Simulation summary

According to r2SCAN on HSE06 geometries, a pair made of a substitutional sulfur impurity at the oxygen site and a substitutional titanium impurity at the hafnium site in monoclinic HfO₂ (P2₁/c) (charge -1, spin 1/2, on the O site with 3 Hf at a mean 2.08 Å, about C1 symmetry, nucleus: O with 1 Ti at 2.02 Å and 3 Hf at 2.10 to 2.20 Å, 2.02 Å from the atom with the most spin) (remark: the sign means little, as η is near 1) has a ¹⁷O C_Q of 0.69 MHz.

According to PBEsol on HSE06 geometries, a pair made of a substitutional scandium impurity at the zirconium site and an oxygen monovacancy in baddeleyite (ZrO₂) (charge 0, spin 1/2, on the O site with 3 Zr at a mean 2.09 Å, about C1 symmetry, nucleus: Sc with 6 O at 2.06 to 2.22 Å, part of the defect, 4.16 Å from the atom with the most spin) (remark: not checked against measurements) has an eQV_zz/h at the ⁴⁵Sc nucleus of -28.0 MHz.

According to DFT (r2SCAN), the 36 Zn atoms in non-crystalline In–Ga–Zn oxide with [In]:[Ga]:[Zn] = 2:1:3 (defect-free, quenched sample 5) (remark: not checked against measurements; a learned potential made the glass) has a standard deviation of per-atom Zn 1s binding-energy shifts in the initial-state approximation of 0.31 eV, a min. Zn 1s ΔE_B (initial state, vs. mean) of -0.55 eV and a max. initial-state Zn 1s BE shift (vs. the mean of these Zn atoms) of 1.00 eV.

At the PBE0-D3(BJ)/SMD//B3LYP-D4 level, In–O scission in In₂O₃ by NH₂OH(aq) (attacking atom: O, cluster model: In(OH)₂(H₂O)-OIn(OH)₂(H₂O)) (3 further explicit waters, etchant at 1 mol/L, a path on which the metal first binds the new group) (remark: this method missed its lab check; the metal has fewer neighbors than in many solids, so may react far more easily than its film; the metal may hold too few waters; ωB97M-V's barriers on metals are below measured ones; forms with a further bridge, which can be much lower, were left out) shows a Gibbs free energy of activation ΔG‡ at 25 °C for the greatest climb from the reactants or any previously reached minimum of 53.0 kJ mol⁻¹ and a base-10 logarithm of the per-bond Eyring rate in s⁻¹ at 25 °C and an etchant concentration of 1 mol L⁻¹ of 3.5.

At the r2SCAN+rVV10//rev-vdW-DF2 level, SiH₂F₂(ads) on HfSi(210) (Si-term., b < c < a) (remark: the same calculation in rev-vdW-DF2 missed its lab check on binding energies; some starts fell apart, so it may be short-lived) shows a Gibbs free energy change on adsorption (harmonic) at 200 °C and 10 Pa of -0.24 eV, a Gibbs free energy change on adsorption (harmonic) at 300 °C and 10 Pa of 0.02 eV and a Gibbs free energy change on adsorption (harmonic) at 400 °C and 10 Pa of 0.27 eV.

At the DD-r2SCAN level, a pair made of substitutional silver and interstitial hydrogen in diamond cubic Si (Fd3̄m) (in its lowest form at each charge) (remark: the spin is unsure) shows a lowest principal value of the force dipole tensor at defect charge q = 0 (positive when it dilates the crystal) of 6.5 eV, a second-largest principal component of the elastic dipole tensor for charge state 0 (positive if the defect expands the lattice) of 6.5 eV and a highest principal component of the elastic dipole tensor, P_max (charge state 0, positive for expansion of the host) of 12.5 eV.

According to rev-vdW-DF2, NH adsorbed on the Al-terminated Ni₂Al₃(101̄1) surface has an adsorbate net charge from Bader charge analysis of -1.68 e, a work function change upon adsorption at one adsorbate per 1.21 nm² of -0.19 eV and a highest-frequency harmonic mode of the adsorbate of 3365 cm^-1.

At the B2GP-PLYP-D3(BJ)//ωB97X-D3(BJ) level, the gas-phase dissociative electron attachment e⁻ + Te(tBu)Cl → TeCl + tBu⁻ (remark: not checked against measurements) shows a 0 K thermochemical threshold energy of 2.24 eV.

At the r2SCAN+rVV10 level, a supported Mg_3 cluster on a single layer of MoSe₂ (lowest flat-lying form) shows a minimum intra-cluster Mg-Mg bond length of 3.10 Å, a d_min(Se_surf) of 2.80 Å, a sum of the Bader charges of the cluster atoms of 2.02 e, a net spin magnetisation of the cluster by Hirshfeld partitioning of 0.0 Bohr magnetons and an adhesion energy of the cluster to the support, without cluster relaxation energy (positive = attractive) of 1.74 eV.

According to RPBE//rev-vdW-DF2, HCO_ad on the iridium (111) facet already bearing Cp ligands at a surface density of 1.9 nm⁻² (1.61 nm² cell) (remark: the same calculation in rev-vdW-DF2 missed its lab check on clean surfaces; the layer has a lower arrangement that the search missed) has a formation energy relative to CH₄(g), H₂O(g) and H₂(g) of 1.96 eV.

According to PBEsol on HSE06 geometries, a pair made of a substitutional germanium impurity at the aluminum site and a substitutional zinc impurity at the aluminum site in alpha-Al₂O₃ (R3̄c) (charge +1, spin 1/2, about C1 symmetry, nucleus: O with 3 Al at 1.87 to 1.94 Å and 1 Zn at 2.08 Å, 2.58 Å from the atom with the most spin) has an isotropic ¹⁷O hyperfine constant A_iso of -17.0 MHz, an A_dip(¹⁷O) (A∥ = A_iso + 2A_dip) of -27.0 MHz, a ¹⁷O C_Q of -2.94 MHz and a Voronoi spin population of the atom of 0.168 electrons.

At the rev-vdW-DF2 level, atomic O adsorbed on Ni-terminated δ-Ni2Si(100) (axes b < a < c) precovered with 13.4 Si per nm² (1.05 nm² cell) shows a nearest surface Si distance from adsorbate O of 1.66 Å.

At the r2SCAN with a full core hole level, an O atom (neighbours Ga at 1.83 Å (which has 4 O), Zn at 1.94 Å (4 O), Zn at 2.01 Å (5 O); 1.5 Å from the defect) at an O vacancy (charge +2; the missing O was bonded to 4 Zn; nearest metals Zn at 1.8 Å, Zn at 2.1 Å, Zn at 2.4 Å, Zn at 2.5 Å and Ga at 3.0 Å) in a-GaZnO (Ga:Zn = 1:1) (1 eV broadening, energy scale calibrated to ZnO's measured peak) (remark: not checked against measurements; a learned potential made the glass) shows a X-ray absorption cross-section σ at O K-edge peak 1 of 4 of 0.95 Mb, an O K-edge XANES peak height (absolute cross section, 2nd of 4 peaks) of 0.99 Mb, an O K-edge XANES peak cross-section (peak 3 of 4) of 0.49 Mb and an oxygen K-edge X-ray absorption cross section at peak 4 of 4 of 0.49 Mb.

At the CCSD(T)//ωB97X-D3(BJ) level, gaseous MoCl5(NH2) (name: amidopentachloromolybdenum) (remark: not checked against measurements; spin-contaminated) shows a VIE of 10.55 eV.

At the hybrid DFT (HSE06) level, a substitutional bismuth impurity at the cadmium site in zinc blende CdS (remark: a further charge may be stable) shows a highest stable charge state of 1 e and a lowest stable charge state of 0.00 e.

At the r2SCAN+rVV10 level, the Pt(111)/w-Al₀.₈₆B₀.₁₄N(0001)/Pt(111) capacitor in short circuit (8 cation planes thick, ordered alloy with zigzag chains of the rarer cation, fcc Pt strained to fit the film, abrupt single-domain model) (remark: not checked against measurements; an electrode reconstructed) shows an out-of-plane polarization at the film center normalized to the bulk value of 100 %.

According to HSE06 on r2SCAN geometries, a Zn atom (bonded to 4 O at 1.86 to 2.48 Å) in a-InZnO (In:Zn = 1:3) (defect-free, quenched sample 7) (remark: such values missed their lab check; a learned potential made the glass) has a ⁶⁷Zn C_Q of 40.1 MHz.

According to G0W0@ωB97X-D3(BJ)//ωB97X-D3(BJ), gaseous Zr(NMe2)3 (name: tris(dimethylamido)zirconium) (remark: not checked against measurements) has an ionization energy of occupied level 7, counted from the highest, degenerate levels grouped of 13.7 eV, an ionization energy of occupied level 8, counted from the highest, degenerate levels grouped of 14.9 eV, an ionization energy of occupied level 9, counted from the highest, degenerate levels grouped of 15.2 eV, an ionization energy of occupied level 10, counted from the highest, degenerate levels grouped of 15.3 eV, an ionization energy of occupied level 11, counted from the highest, degenerate levels grouped of 16.0 eV and an ionization energy of occupied level 12, counted from the highest, degenerate levels grouped of 19.7 eV.

At the r2SCAN+rVV10 level, the reaction Si-N + HBr → Si-Br + H-N of one molecule with one Si-N bond in Si-rich a-SiN:H with 13 at.% H (Si₅₂N₅₆H₁₆ model) (at one 1.82 Å bond picked as typical, with the attacked Si bonded to 3 N and 1 Si, and the leaving N to 3 Si at angles of 104° and 113° to the bond) (remark: this method missed its lab check on reaction energies; the glass is a bond-switching model; the molecule falls apart with no barrier; the attacked bond doesn't fully break) shows a Gibbs free energy of reaction at 25 °C with each gas at 1 bar of 0.68 eV, a Gibbs free energy of reaction at 400 °C with each gas at 1 bar of 1.30 eV and a Gibbs free energy of reaction at 900 °C with each gas at 1 bar of 2.09 eV.

At the transition-state theory on rev-vdW-DF2//r2SCAN+rVV10 level, the reaction O-H* + GeH4 → O-GeH3* + H2 (first ligand exchange) on α-cristobalite SiO2(101) with 4.9 single silanols per nm² (1.63 nm² cell) (remark: r2SCAN+rVV10 missed its lab check on barriers) shows a common logarithm of the rate coefficient in s⁻¹ for reaction from the adsorbed state at T = 300 °C of -4.2.

According to PBEsol at r2SCAN's lattice, a pair made of interstitial hydrogen and interstitial hydrogen in ordered Hf₀.₅Zr₀.₅O₂ (Pc) (polar orthorhombic phase, Hf and Zr in alternate (001) planes, charge -2, C1 symmetry, local vibrational mode: the 2nd highest of 6) has a harmonic wavenumber for a supercell of 96 lattice sites with single-k-point sampling of 1525 cm^-1.

According to rev-vdW-DF2 with HSE06 band edges, interstitial titanium in ordered ZnSe₀.₂₅S₀.₇₅ (P4̄3m) (an ordered alloy, with the pure elements as reservoirs) (remark: a lower state may be missing; not checked against measurements) has a defect formation energy E^f for a mid-gap Fermi level of 1.63 eV and a favored charge state for the Fermi level at the gap center of 2 e.

According to r2SCAN+rVV10, a short-circuited Mo(110)/Hf₀.₅Zr₀.₅O₂(001)/Mo(110) capacitor with a polar Pca2_1 film (8 cation planes thick, ordered alloy, bcc Mo strained to fit the film, abrupt single-domain model, polarization counted from cubic fluorite, with Sc in place of all the outermost cations and 1/2 O removed for each outermost cation at its top interface, polarized away from the top interface) (remark: not checked against measurements) has an out-of-plane polarization change ΔP_z from cubic fluorite to the film-center structure at zero field of 44.1 μC/cm2, an electric flux density at the center of the film of 41.4 μC/cm2, an out-of-plane strain ε_zz in the middle of the film (vs. bulk at the same in-plane lattice constants) of 0.2 % and a mean bulk cation–anion polar displacement along the out-of-plane direction of 0.29 Å.

According to G0W0@ωB97X-D3(BJ)//ωB97X-D3(BJ), gaseous Sn(dmae)2 (name: bis(2-dimethylaminoethoxo)tin) (remark: not checked against measurements) has an ionization energy of occupied level 14, counted from the highest, degenerate levels grouped of 15.1 eV, an ionization energy of occupied level 15, counted from the highest, degenerate levels grouped of 15.8 eV, an ionization energy of occupied level 16, counted from the highest, degenerate levels grouped of 16.6 eV, an ionization energy of occupied level 17, counted from the highest, degenerate levels grouped of 19.0 eV, an ionization energy of occupied level 18, counted from the highest, degenerate levels grouped of 20.8 eV and an ionization energy of occupied level 19, counted from the highest, degenerate levels grouped of 23.3 eV.

According to r2SCAN+rVV10, a rearranged form of bare C54-TiSi2(001), after adsorbing 5.1 I per nm² (1.57 nm² cell) (remark: a rebuilt layer, which a real surface needn't reach) has an electronic work function of 5.38 eV and a Φ(modified) − Φ(unmodified) of 0.88 eV.

According to DFT (r2SCAN), S on C's site next to interstitial H in C (Fd-3m) (charge +1, C3v symmetry, local vibrational mode: the highest of 2, mainly a stretch of S-H) has a H→D isotope shift of the defect's harmonic vibrational frequency of -899.6 cm^-1, a ratio of harmonic wavenumbers before and after replacing the H atom in the defect with deuterium of 1.397 and an isotopic shift of the harmonic frequency on replacing ³²S with ³⁴S at one site 1.27 Å from the H atom of the defect of -2.0 cm^-1.

According to ωB97M-V/SMD//B3LYP-D4, the first transition state in the aqueous cleavage of the Ge-Ge bond of GeH3-GeH3 (a cluster model of germanium) by NH2O⁻ (3 further explicit waters, etchant at 1 mol/L, direct path with no adduct; at this point: Ge-O forms and Ge-Ge breaks) (remark: the vibrations don't confirm a saddle) has a Ge–Ge(leaving group) Wiberg bond index of 0.11, an IAO atomic charge at the Ge centre of 0.76 e, an IAO charge on the leaving Ge of -0.43 e and a Ge-O Wiberg bond order (forming bond) of 0.63.

According to PBEsol on r2SCAN geometries, chromium diffusion via vacancies in Si1 Ti1 (Pnma) (on Ti's site, paired with a vacancy of Ti, axes b < c < a) (remark: not checked against measurements; activation energies built on it missed their lab check) has a diffusion barrier along [010] of 3.22 eV, an upper bound on the 3D migration barrier of 3.74 eV and a peak energy of the highest impurity–vacancy exchange step, measured from the most strongly bound impurity–vacancy pair of 2.92 eV.

At the harmonic transition-state theory on optB88-vdW//rev-vdW-DF2 level, CH₃C(CH₂)CH₃(ads) → CH₃C(CH₂)CH₂(ads) + H(ads) on Al/Cu-terminated θ-CuAl₂(101) (remark: the same calculation in rev-vdW-DF2 missed its lab check on barriers; the surface itself rearranges) shows a 300 °C reverse rate constant per site at unit coverages, log10(k/s⁻¹) of 8.4.

At the CCSD(T)//ωB97X-D3(BJ) level, the ligand-exchange pathway from SiH₂I₂ + BBr₃ to SiHBrI₂ + BHBr₂ in the gas phase (remark: not checked against measurements; its basis overbinds saddles with such heavy atoms, so the barrier is probably too low) shows an enthalpy barrier at 298 K with respect to the free reactants on the singlet potential energy surface of 76.6 kJ mol⁻¹.

According to rev-vdW-DF2, CH2OH adsorbed on Ru(10-15) precovered with 8.9 CO per nm² (1.35 nm² cell) (remark: this method missed its lab check on clean surfaces; the search may have missed a lower arrangement of the layer) has a formation energy relative to CH₄(g), H₂O(g) and H₂(g) of 0.76 eV and an E_ads − E_ads(clean surface), positive if weaker of 0.41 eV.

According to ωB97M-V/C-PCM//B3LYP-D4, Si–Si bond oxidation in SiH₂(OH)-SiF₃ (Si cluster model) by aqueous HO₂⁻ (3 further explicit waters, etchant at 1 mol/L, multistep oxidation) (remark: this method missed its lab check; counts from a minimum that may not be reached) has a free energy of activation ΔG_act (25 °C, max. rise from reactants or any prior minimum, even off-path) of 68.1 kJ mol⁻¹ and a base-10 logarithm of the per-bond Eyring rate in s⁻¹ at 25 °C and an etchant concentration of 1 mol L⁻¹ of 0.9.